Computed values

## YSrSi (#129)
MACE-MPA-0 (machine-learned potential) results
C44: 17.45 GPa
νH: 0.311
polycrystalline P-wave velocity: 3.940 km/s
vt (polycrystal): 2.064 km/s
elastic-constant Debye temperature TD: 221.8 K

## chalcopyrite beryllium silicon nitride (#122)
PET-OMAD-S (machine-learned potential) results
C44: 222.6 GPa
νH: 0.206
polycrystalline P-wave velocity: 11.66 km/s
vt (polycrystal): 7.095 km/s
elastic-constant Debye temperature TD: 1151 K